compound; space group; functional; valence-band spin splitting [meV]; valence-band spin-splitting coefficient α [eV Å]; conduction-band spin splitting [meV]; conduction-band spin-splitting coefficient α [eV Å]
Ba₂TeSe₄; No. 11; r2SCAN + SOC; 0.00; 0.00; 0.00; 0.00
ordered TlMg₀.₅Cd₀.₅Br₃; No. 148; r2SCAN + SOC; 0.00; 0.00; 0.00; 0.00
C₁₇H₁₄ClNO₂; No. 2; r2SCAN + SOC; 0.00; 0.00; 0.00; 0.00
Sr₃Na₂Cl₈; No. 12; r2SCAN + SOC; 0.00; 0.00; 0.00; 0.00